When tetragonal AsCaGeRu2 (I4mm, #107) is calculated with r2SCAN, the color coordinate L* is 73, the CIELAB a* (+ red, − green) is 0.00, the b* value is 6 and the chroma (C*_ab) is 6.
We ran r2SCAN on cubic Cu5Sr (F-43m, #216) and found that its color coordinate L* is 80, its CIELAB a* (+ red, − green) is 0.00, its b* value is 1 and its chroma (C*_ab) is 1.
When tetragonal Ni5SiSn (P4/mmm, #123) is calculated with r2SCAN, the color coordinate L* is 81, the CIELAB a* (+ red, − green) is 2, the b* value is 8 and the chroma (C*_ab) is 8.
When orthorhombic Bi3Pd3Sr2 (Immm, #71) is calculated with r2SCAN+rVV10, the color coordinate L* is 72, the CIELAB a* (+ red, − green) is 2, the b* value is -4 and the chroma (C*_ab) is 4.
When Cu3Co3S8 (R-3m) is calculated with r2SCAN, the color coordinate L* is 74, the CIELAB a* (+ red, − green) is -5, the b* value is 1 and the chroma (C*_ab) is 6.
We ran r2SCAN on Ta4AlP (P4/mcc) and found that its color coordinate L* is 79, its CIELAB a* (+ red, − green) is -1, its b* value is 1 and its chroma (C*_ab) is 1.
We ran r2SCAN on orthorhombic AgGa5La6 (Immm, #71) and found that its color coordinate L* is 82, its CIELAB a* (+ red, − green) is -2, its b* value is 2 and its chroma (C*_ab) is 3.
We ran r2SCAN on tetragonal Au4Ta (I4/mmm, #139) and found that its color coordinate L* is 81, its CIELAB a* (+ red, − green) is 3, its b* value is 17 and its chroma (C*_ab) is 18.
We ran r2SCAN on LaYCu2As4 (P4mm) and found that its color coordinate L* is 70, its CIELAB a* (+ red, − green) is 3, its b* value is -2 and its chroma (C*_ab) is 3.
When La2Au2SnSi (P3m1) is calculated with r2SCAN, the color coordinate L* is 72, the CIELAB a* (+ red, − green) is 4, the b* value is 1 and the chroma (C*_ab) is 4.
When TcPt3 (I4/mmm) is calculated with r2SCAN, the color coordinate L* is 88, the CIELAB a* (+ red, − green) is 2, the b* value is 3 and the chroma (C*_ab) is 3.
We ran r2SCAN on monoclinic CuGe2Y (P21/m, #11) and found that its color coordinate L* is 80, its CIELAB a* (+ red, − green) is 0.00, its b* value is 1 and its chroma (C*_ab) is 1.